Simulation summary

CH3C(O)2CHC(CH)O + O → CH3C(O)2CHC(C)O + OH reaction with all species adsorbed on Rh(100) | optB88-vdW//rev-vdW-DF2 (remark: the same calculation in rev-vdW-DF2 missed its lab check) | E_a relative to separately adsorbed reactants 1.08 eV
Ir(acac)3* + O* → Ir(acac)2* + CH3C(O)2CHC(CH3)O* on Ir(100), acac: acetylacetonate | optB88-vdW//rev-vdW-DF2 (remark: the same calculation in rev-vdW-DF2 missed its lab check; the saddle is only one stage's, and another may be higher; DFT didn't follow the whole path) | E_a relative to separately adsorbed reactants 1.48 eV